First-principles data

With r²SCAN+rVV10, we obtain for one CO molecule in amorphous Si-O-C network in which 9% of the atoms are C and none are H (model stoichiometry Si42C10O64) (at one cell's bottleneck, in a ring of 10 Si, 1 C and 9 O atoms, centred 2.35 Å from the nearest atom of the undisturbed glass, closest contact C to O 2.55 Å, at the transition state) (remark: the glass is a bond-switching model; for the intact gas, which may also react with the glass) a Bader charge of the molecule of -0.01 e, a bond length in the molecule of 1.140 Å, a largest displacement of an atom of the glass of 0.17 Å and a strain energy of the glass of 0.16 eV.
Calculations on a C atom (bonded to 3 H and C) of intact adsorbed MeCHO on clean (100)-oriented TiN surface (coverage 0.86 per nm²) with r²SCAN+rVV10 yield a shortest bond length C-H of 1.09 Å, a longest bond length C-H of 1.10 Å, a bond length C-C of 1.51 Å and a height above the adsorbate-free surface's top heavy atom of 2.9 Å.
With r²SCAN+rVV10 on rescaled rev-vdW-DF2 geometries, we obtain for As substituting for one Ru atom 0.8 Å beneath the stepped Ru(10-15) surface (remark: the same calculation in rev-vdW-DF2 missed its lab check on pure metals) a substitution energy (As taken from gaseous AsH3 minus 3/2 H2, Ru returned to solid Ru) of -1.88 eV and a segregation energy (from the like site 3.9 Å deep, negative if this site is favored) of -2.03 eV.
Calculations on interstitial oxygen in amorphous InGaZnO4 (charge -1, with O bonded to Ga at 1.93 Å, Zn at 1.99 Å, Ga at 2.02 Å) with r²SCAN (remark: a learned potential made the glass) yield a Bader charge of that O of -1.00 e.
With r²SCAN, we obtain for a Si dangling bond (backed by two Si and one Ge, a centre of the Pb family) near the interface of SiO2 on Si0.75Ge0.25(001) strained to Si (0.9 Å into the Si0.75Ge0.25 from interface 1, total charge 0, reaction: Si-H + HCl → Si-Cl + H2) (remark: one path at one site in one model; only H's modes are counted; not checked against measurements) a zero-point correction to the forward barrier (with hydrogen) of -0.064 eV, a zero-point correction to the forward barrier (with deuterium) of -0.045 eV, a zero-point correction to the reverse barrier (with hydrogen) of -0.021 eV, a zero-point correction to the reverse barrier (with deuterium) of -0.015 eV, a zero-point correction to the reaction energy (with hydrogen) of -0.043 eV and a zero-point correction to the reaction energy (with deuterium) of -0.031 eV.
With rev-vdW-DF2//r²SCAN+rVV10, we obtain for the reaction O-H* + Si(OEt)4 → O-Si(OEt)3* + EtOH (first ligand exchange) on hydroxylated α-Al2O3 substrate, (0001) face, bridging OH site density 15.3 nm⁻² (1.37 nm² cell) (remark: not checked against measurements) an adsorption energy before reaction (negative if bound) of -0.95 eV, a reaction energy (from the separated reactants to the separated products) of -0.59 eV, a reaction energy (from the separated reactants to the separated products, at the best site found) of -0.75 eV, a reaction energy (from the separated reactants to the adsorbed products, before desorption) of -1.39 eV and a desorption energy of the gaseous product of 0.80 eV.
With r²SCAN+rVV10, we obtain for a shorted capacitor of wurtzite Al0.75Sc0.25N (0001) between Ti-ended TiB2(0001) electrodes (8 cation planes thick, ordered alloy with zigzag chains of the rarer cation, AlB2-type TiB2 strained to fit the film, abrupt single-domain model, planes counted from the interface that the polarization points away from) (remark: not checked against measurements; the electrode is strained by up to 6.8%) an out-of-plane polar cation-anion offset in cation plane 7 of 0.56 Å and an out-of-plane polar cation-anion offset in cation plane 8 of 0.53 Å.
With PBEsol ΔSCF on r²SCAN geometries, we obtain for F on C's site next to a vacancy of C in 4H-SiC in P63mc (4H polytype, charge -1, on the C site with 4 Si at 1.89 Å, atom: C with 4 Si at 1.85 to 2.20 Å, 2.8 Å from the defect) (remark: such values missed their lab check) a core-level C 1s binding-energy shift (relative to the same site in the perfect crystal) of -0.80 eV and a core-level C 1s binding-energy shift (relative to the mean over C's sites in the perfect crystal) of -0.83 eV.